Compound; Symmetry; Case; Method; Result
Cl–Si(O)(O)–S–Si–OH dimers at −1.2% strain; -; -; PBE; "strain and steric energy 1.12 eV per dimer; ionization energy 4.98 eV"
orthorhombic HfSnS₃; Pnma; -; r²SCAN+rVV10; enthalpy of formation -1.30 eV/atom
monoclinic NbOCl₂(100) surface; C2/m; -; r²SCAN+rVV10; valence band maximum below the vacuum level 6.34 eV
CuAuSc2O4; R-3m; (10-14) surface; r2SCAN; "semilocal ionization energy 4.86 eV; depth of the conduction band minimum below the vacuum level in semilocal DFT 2.52 eV"